First-principles data

BiSbSe2Te in P2/m, no. 10, 2D slab, 2 layers; DFT (LDA); direction-averaged hole mass m_h (harmonic mean) 0.259 m_0
ordered Mg0.5CdZn0.5SO in Amm2, no. 38; MACE-MPA-0 (machine-learned potential); mean atomic volume 19.7 A^3/atom